[LDA] BaCu₂GeAs (space group I4mm): net magnetic moment = 0.00 μB per atom
[HSE06+D3] Hg₂SeBr₂ (space group I-4m2): computed band gap = 1.31 eV
[r²SCAN] YMgPd₂ (space group Fm-3m): volume = 18.9 Å³ per atom
[PET-OMAD, Reuss's bound at 300 K (on a structure that the potential relaxed and DFT didn't)] HfZr₂Ti (space group P-6m2): Reuss bulk modulus at 300 K by a learned potential = 92 GPa
[r²SCAN+rVV10, averaged at 300 K] cubic BaSnO3 (space group Pm-3m): mean hole mass = 1.92 mₑ
[PBEsol with the coupling to phonons] ε-ZrH₂ (space group I4/mmm): Sommerfeld coefficient γ = 1.47 mJ/(mol K²)
[HSE06] K₃Na₃(NO₂)Br₅ (space group P1): computed least direct gap = 4.64 eV
[r²SCAN] Cr₆IrSi (space group Pm-3): net magnetic moment = 0.00 μB per atom
[r²SCAN with independent particles and rev-vdW-DF2's gap] Sr₂PtBr₂ (space group R-3m): electronic permittivity by independent particles = 5.94, spread of the onset of absorption between polarisations = 0.37 eV
[HSE06] KSeCN (space group P-1): computed band gap = 4.93 eV
[r²SCAN] Nb₂N (space group Pnnm): density = 8.22 g/cm³, energy above competing phases = 37 meV/atom, cohesive energy = 6.90 eV/atom, states at Fermi level = 0.46 per eV per atom [lab value: Nb2N (hexagonal, P63/mmc): density 8.33 g/cm³]
[PBEsol] Zr3AlH (space group Pm-3m): coherence length without defects = 160 nm, product of λ and the phonons' mean square energy = 332 meV², spread of the superconducting gap over the Fermi surface = 21 %, London penetration depth without defects = 61 nm, logarithmic mean energy of the phonons that couple = 17.6 meV